Calculated properties

| crystal | symmetry | case | functional | N2 adsorption energy ΔE_ads in the molecular state from r2SCAN [eV] |
|---|---|---|---|---|
| La4Pb3 | I-43d, cubic | (310) facet | DFT (r2SCAN) | -3.72 |
| VFe | Pm-3m | (110) surface | DFT (r2SCAN) | -1.51 |
| Ca5Ge3O | I4/mcm, tetragonal | (100) facet | DFT (r2SCAN) | -0.31 |
| Ba2NbO4 | I4/mmm, tetragonal | (001) facet | DFT (r2SCAN) | -0.56 |
| TmAgSi | P-62m | (11-21) surface | DFT (r2SCAN) | -0.93 |
| Mn5Co3 | Cmmm | (100) surface | DFT (r2SCAN) | -1.01 |
| YPdCd2 | Cmcm, orthorhombic | (010) facet | DFT (r2SCAN) | -0.79 |
| Ca3Pt4Al7 | C2/m, monoclinic | (001) facet | DFT (r2SCAN) | -0.30 |
| PrSnGe | Cmcm, orthorhombic | (111) facet | DFT (r2SCAN) | -0.34 |
| CaZn2Ga | Pnma, orthorhombic | (001) facet | DFT (r2SCAN) | -0.28 |
| Sr8Ga7 | P213 | (100) surface | DFT (r2SCAN) | -1.38 |
| RhAsPo | P2_13, cubic | (100) facet | DFT (r2SCAN) | -0.38 |
| ScTiGe4 | Amm2, orthorhombic | (001) facet | DFT (r2SCAN) | -0.46 |
| TmRuP | P-62m, hexagonal | (11-21) facet | DFT (r2SCAN) | -1.03 |
| TiP2 | Pnma | (210) surface | DFT (r2SCAN) | -0.62 |
| Hf3BN2 | Immm | (010) surface | DFT (r2SCAN) | -0.57 |
| Sc3SbTe2 | Immm, orthorhombic | (010) facet | DFT (r2SCAN) | -0.47 |
| Nb5Ni4P4 | I4/m, tetragonal | (231) facet | DFT (r2SCAN) | -1.28 |
| YIrCd2 | Cmcm | (010) surface | DFT (r2SCAN) | -0.36 |
| Th2Zn17 | R-3m, rhombohedral | (0001) facet | DFT (r2SCAN) | -0.87 |
| Y2Zn15Al2 | R-3m | (0001) surface | DFT (r2SCAN) | -0.47 |
| Y4Sb2O | I4/mmm, tetragonal | (112) facet | DFT (r2SCAN) | -2.33 |
| TbHfON | R3m | (0001) surface | DFT (r2SCAN) | -2.43 |
| MAX-phase Zr2InN | - | (0001) facet | DFT (r2SCAN) | -2.80 |